Simulation summary

bixbyite In₂O₃, Mo on the In site next to Ga on the In site, charge +1, spin 1, on the In site with 6 O at a mean 2.18 Å and the In site with 6 O at a mean 2.19 Å, about C1 symmetry, nucleus: In with 6 O at 2.13 to 2.27 Å, 3.33 Å from the atom with the most spin / r2SCAN on HSE06 geometries / ¹¹⁵In nuclear quadrupole coupling constant: -114 MHz / spin-up minus spin-down electron count in the atom's Voronoi cell: 0.008 electrons